Simulation summary

Crystal & Space group & Case & Method & Remark & Result \\
\hline
Ce-substituted Pca2₁ HfO$_{2}$, 6.25% of cation sites & - & uniform switching through the tetragonal structure, (001) film, ε$_{biax}$ = -1%, one quasirandom Hf$_{30}$Ce$_{2}$O$_{64}$ cell & GGA-PBEsol & not checked against measurements & switching barrier E$_{b}$ 66.8 meV per formula unit; energy difference between the reversed and initial states at fixed dopant positions 2.8 meV per formula unit; switched charge density along c divided by two (P$_{s}$) 54.6 μC cm⁻² \\
diamond cubic Si & Fd$\bar{3}$m & F$_\text{i}$, under the most favourable growth conditions for the dopant, Δμ_F = -4.24 eV relative to the elemental phase & r2SCAN with HSE06 band edges & a lower state may be missing; not checked against measurements & formation energy in the +1 charge state with the Fermi level at the valence band maximum 1.84 eV; formation energy in the -1 charge state with the Fermi level at the valence band maximum 3.42 eV; formation energy (E$_{F}$ = E$_{g}$/2) 2.41 eV \\
gas-phase reaction Ru(PhEt)(chd) → Ru(chd) + PhEt & - & PhEt: ethylbenzene, chd: 1,3-cyclohexadiene & CCSD(T)//PBE0-D3(BJ) & not checked against measurements & reaction enthalpy for bond cleavage at 298 K 340.7 kJ mol⁻¹ \\
clean (010) face of orthorhombic NiSi (Pnma, shortest axis b) & - & C atom (bonded to 2 C and F; one of 2 alike) of intact adsorbed hexafluorobutadiene, areal coverage of 0.89 per square nanometer & PBEsol ΔSCF on r2SCAN+rVV10 geometries & not checked against measurements; the thin slab distorts; the surface is metastable, as it has a lower form; at best metastable, as a reacted form is lower & core-level C 1s binding-energy shift (relative to C bonded to 2 C and F in gaseous C4F6, after adding the adsorbate-free surface's work function) -2.88 eV \\
amorphous In-Ga-Zn oxide (In:Ga:Zn = 3:2:1) & - & O atom (bonded to 3 In and 1 Ga; 2.49 Å from the defect) at an O vacancy holding one H (charge -1; as H on metal; the missing O was bonded to 2 In and 2 Ga; nearest metals Ga at 2.0 Å, In at 2.1 Å, In at 2.2 Å, Ga at 2.2 Å and In at 3.5 Å) & HSE06 on r2SCAN geometries & such values missed their lab check; a learned potential made the glass; metals trap two of the electrons, and in HSE06 such forms are almost never as stable as charge +1 & nuclear quadrupole coupling constant C_Q of ¹⁷O -3.66 MHz \\
isolated system of one neutral carbon atom and one neutral magnesium atom & - & lowest state found, φ defined by V(r) = (Z_1Z_2e²/4πε_0r)φ(r) & scalar-relativistic r2SCAN & not checked against measurements & screening function φ(0.3 Å) 0.234; screening function φ(0.35 Å) 0.192; screening function φ(0.4 Å) 0.158; screening function φ(0.45 Å) 0.129; screening function φ(0.5 Å) 0.106; screening function φ(0.6 Å) 0.0725 \\
Si–C bond oxidation by H$_{2}$SO$_{5}$ in aqueous solution for the Si(OH)$_{3}$-CH$_{3}$ cluster model of low-k organosilicate glass & - & extra explicit H2O: 3, etchant: 1 M and preassociated, oxidation: multistep & PBE0-D3(BJ)/SMD//B3LYP-D4 & this method missed its lab check & reactant-complex free energy at 25 °C, referenced to the free reactants 7.4 kJ mol⁻¹; first transition-state Gibbs energy referenced to infinitely separated reactants (silicon–oxygen bond formation and 2 hydrogen transfers, 25 °C) 72.3 kJ mol⁻¹; ΔG(INT) vs. separated reactants (adduct, 25 °C) 60.6 kJ mol⁻¹; Gibbs energy of the second transition state relative to the separated reactants (C-O forms, Si-C breaks, O-O breaks and 2 H transfers, 25 °C) 137.4 kJ/mol; free energy of the product complex with respect to the isolated reactants at 25 °C -332.4 kJ mol⁻¹ \\
Al$_{2}$O$_{3}$/SiO$_{2}$ (IL)/Si(001) & - & Si atom (bonded to 4 Si at 2.34 to 2.42 Å; 1.7 Å into the Si from the Si/SiO2 interface at the channel's lower face) in a stack & HSE06 ΔSCF & atoms' shifts narrowly missed their lab check; one small model of the interface; the frozen core made Si's shifts 12% too large in test molecules & Si 2p XPS peak shift towards higher binding energy from the average position inside the elemental silicon -0.13 eV \\
a-HfO$_{2}$ with a surface OH coverage of 6.7 per nm² & - & reaction O-H* + HfI4 → O-HfI3* + HI at a full inhibitor layer of aniline (bound by aniline + OH* → C6H6N* + H2O; 4.2 per nm²), in-plane cell area 1.19 nm² & optB88-vdW//r2SCAN+rVV10 & not checked against measurements; a higher saddle may lie on the way; one patch of a glass that a learned potential made & ΔE‡ relative to the separated reactants 2.10 eV; E$_{a}$ from the adsorbed state 2.83 eV; E$_{TS}$(inhibited) − E$_{TS}$(uninhibited), each at its best site 4.07 eV \\
decomposition of adsorbed Al(N(CH$_{3}$)$_{2}$)3F to adsorbed Al(N(CH$_{3}$)$_{2}$)3 and adsorbed F on IrAl(110) terminated by both Al and Ir & - & - & harmonic transition-state theory on RPBE//rev-vdW-DF2 & - & log10 k$_{fwd}$ (s⁻¹) at 200 °C 7.0; log10 k$_{fwd}$ (s⁻¹) at 300 °C 8.2; log10 k$_{fwd}$ (s⁻¹) at 400 °C 9.1; log10 of the reverse rate coefficient in s⁻¹ per surface site at 300 °C, for unit coverages of the reacting species 4.9 \\
Si$_{0.5}$Ge$_{0.5}$(100)-(2×1) with one H per dimer atom, after substituting Cl for 1.6 H per nm² & - & reaction H(surface) + 1/2 Cl2(g) → Cl(surface) + 1/2 H2(g), 1.23 nm² slab cell & r2SCAN+rVV10 & this method missed its lab check on metals; one random arrangement of the alloy & coverage-averaged reaction energy, 0 → this coverage -1.82 eV \\
reaction CHCHC(CHC)CHC* + O* → CCHC(CHC)CHC* + OH* on the Co(0001) surface & - & - & r2SCAN+rVV10//rev-vdW-DF2 & the same calculation in rev-vdW-DF2 missed its lab check; its magnetic state may differ from rev-vdW-DF2's & ΔE‡ from the separately adsorbed reactants 1.22 eV \\